Simulation summary

When the gas-phase dissociation Zn(iPr)2⁺ → Zn(iPr)⁺ + iPr is calculated with ωB97M-V//ωB97X-D3(BJ) (remark: not checked against measurements), the dissociation energy at 0 K is 1.61 eV. When Ga on Si's site in alpha-quartz SiO2 (P3221) (net spin 1 μB at charge 0 and 0 μB at charge -1) is calculated with HSE06 (remark: such values missed their lab check), the emission width at 0 K (electron capture at charge 0) is 0.72 eV. When MnP-type PdSi (Pnma, No. 62) is calculated with r²SCAN (remark: not checked against measurements), the share of the projected density of states at the Fermi level (Si s orbitals) is 12 %, the share of the projected density of states at the Fermi level (Si p orbitals) is 46 %, the share of the projected density of states at the Fermi level (Si d orbitals) is 1 %, the share of the projected density of states at the Fermi level (Pd s orbitals) is 2 %, the share of the projected density of states at the Fermi level (Pd p orbitals) is 3 % and the share of the projected density of states at the Fermi level (Pd d orbitals) is 37 %. When a Ga atom (bonded to 4 O; 2.58 Å from the defect) at an O vacancy holding two H (charge +2; as one H on metal and a hydroxyl; the missing O was bonded to 1 Ga and 3 Zn; nearest metals Zn at 1.8 Å, Zn at 1.9 Å, Zn at 2.7 Å, Ga at 3.1 Å and In at 3.4 Å) in amorphous InGaZnO4 is calculated with HSE06 on r2SCAN geometries (remark: such values missed their lab check; a learned potential made the glass), the quadrupole coupling C_Q of ⁷¹Ga is 23.3 MHz. When gaseous SnCl2(py) (name: dichloro(pyridine)tin) is calculated with ωB97M-V//ωB97X-D3(BJ), the change in the cation's energy on relaxing from the neutral's geometry is -0.58 eV and the change in the anion's energy on relaxing from the neutral's geometry is -0.40 eV. When the (10-10) facet of hexagonal VSi2 (P6222, No. 180) (outer planes as cut: Si/Si2/V/Si2 at depths of 0.0/0.6/1.3/1.9 Å) is calculated with rev-vdW-DF2 (remark: not checked against measurements), the surface energy (at mid-range chemical potentials) is 2.39 J/m2, the surface energy (Si-poor limit) is 2.56 J/m2 and the surface energy (Si-rich limit) is 2.23 J/m2. When SiCl3N(CH3)2* on the Ni-terminated δ-Ni2Si(100) surface (axes b < a < c) is calculated with rev-vdW-DF2, the shortest bond from adsorbate N to surface Ni is 2.09 Å, the shortest bond from adsorbate Cl to surface Ni is 2.33 Å, the C-N bond length within the adsorbate is 1.50 Å, the N-Si bond length within the adsorbate is 1.77 Å and the longest Si-Cl bond length within the adsorbate is 2.08 Å. When the reaction NH* → H* + N* on Si-terminated tetragonal MoSi2(112) is calculated with rev-vdW-DF2 (remark: not checked against measurements; the surface itself rearranges), the reaction energy (each species adsorbed separately) is -0.03 eV.